Calculated properties

compound & case & theory & remark & phonon frequency at 50% cumulative lattice thermal conductivity [THz] & mean free path below which phonons carry 50% of the heat [nm] \\
\hline
zinc(II) selenide & As$_{Zn}$, charge +1, no free-carrier scattering, 1e20 defects/cm³, 300 K, relaxation-time approximation & r²SCAN + T-matrix and Boltzmann transport & this method missed its lab check on dopants that give free carriers; the defect's scattering is probably a little low & 1.6 & 65 \\